- bilayer of HfSSe (Se-Hf-S from the bottom) on GaSe midway between AbbA BaC and AbbA CbA stacking, atomic planes listed from the bottom, A/B/C for anions, layers strained to share one in-plane unit cell: HSE06-D3(BJ) on r2SCAN+rVV10 geometries (remark: not checked against measurements; sensitive to the layer spacing, which this method didn't relax) energy relative to AbbA BaC stacking 11.54 meV per unit cell